compound & system & method & mean Fe-N bond length [Å] & shortest intermolecular C-H contact [Å] & shortest intermolecular H-H contact [Å] & shortest intermolecular C-C contact [Å] \\
\hline
solid Fe(C7H16N3)2(tmeda) (C7H16N3 has SMILES CC(C)[N-]N=NC(C)(C)C) & molecular crystal, space group C2/c, 2 formula units per primitive cell & rev-vdW-DF2 & 2.180 & 2.75 & 2.21 & 3.70 \\